* monoclinic Mg₅Zn₂O₇ (C2/m, No. 12), (100) in-plane biaxial strain of +3%: DFT (PBE) longest distance from O to its first shell of neighbours 2.223 Å, strain normal to the (100) plane -1.613 %
* BaCaZr2O6 (Imm2), -2.25% uniaxial strain along [100]: DFT (PBE) longest distance from O to its first shell of neighbours 2.154 Å, mean transverse strain 0.611 %
* orthorhombic tantala (Cmmm, No. 65), (100) in-plane biaxial strain of +0.5%: r2SCAN meta-GGA longest distance from O to its first shell of neighbours 2.218 Å, strain normal to the (100) plane -0.346 %
* monoclinic BaSrTe₂O₆ (Pm, No. 6), (001) in-plane biaxial strain of +3%: DFT-LDA longest distance from O to its first shell of neighbours 1.903 Å, strain normal to the (001) plane -2.029 %
* orthorhombic hafnium titanate (Pnc2, No. 30), (001) in-plane biaxial strain of -1.2%: DFT (PBE) longest distance from O to its first shell of neighbours 2.249 Å, strain normal to the (001) plane 1.345 %
* orthorhombic IrMoO₅ (Amm2, No. 38), (001) in-plane biaxial strain of +1.2%: r2SCAN meta-GGA longest distance from O to its first shell of neighbours 2.052 Å, strain normal to the (001) plane -0.498 %
* orthorhombic TiVO₄ (Cmmm, No. 65): DFT (PBEsol) longest distance from O to its first shell of neighbours 1.994 Å
* M'-yttrium tantalate (P2/c, No. 13), -1% uniaxial strain parallel to [010]: DFT (PBE) longest distance from O to its first shell of neighbours 2.000 Å, mean transverse strain 0.208 %
* orthorhombic Fe₃Ni₃O₈ (Imm2, No. 44), +0.8% uniaxial strain parallel to [001]: DFT (PBEsol) (remark: doubtful) longest distance from O to its first shell of neighbours 1.999 Å, mean transverse strain -0.331 %
* orthorhombic-I hafnia (Pbca, No. 61), (100) in-plane biaxial strain of -0.8%: DFT (PBEsol) longest distance from O to its first shell of neighbours 2.202 Å, strain normal to the (100) plane 0.666 %
* TaVO5 (Cmmm), at 1.5 GPa: r2SCAN meta-GGA longest distance from O to its first shell of neighbours 1.921 Å, change in volume -1.032 %
* monoclinic Li₂VCrO₄ (C2/m, No. 12), +3% uniaxial strain parallel to [001]: DFT (PBE) longest distance from O to its first shell of neighbours 2.215 Å, mean transverse strain -0.553 %
* SnWO5 (Pmc21): r2SCAN meta-GGA longest distance from O to its first shell of neighbours 1.976 Å
* TiIrO4 (Cmmm): DFT (PBE) longest distance from O to its first shell of neighbours 1.999 Å
* monoclinic NbTi₃O₈ (P2/m, No. 10), (010) in-plane biaxial strain of +2%: r2SCAN meta-GGA longest distance from O to its first shell of neighbours 2.050 Å, strain normal to the (010) plane -1.319 %
* monoclinic In₂AlGaO₆ (Cm, No. 8), (100) in-plane biaxial strain of -1.5%: DFT (PBEsol) longest distance from O to its first shell of neighbours 1.867 Å, strain normal to the (100) plane 1.737 %